{"compound": "β-chromium(III) phosphate", "system": "+3% biaxial (001) strain at constant perpendicular cell length", "method": "DFT (r2SCAN)", "remark": "not the ground state", "mean distance to the nearest neighbour [Å]": 1.611, "shortest distance from P to its first shell of neighbours [Å]": 1.509, "longest distance from P to its first shell of neighbours [Å]": 1.595}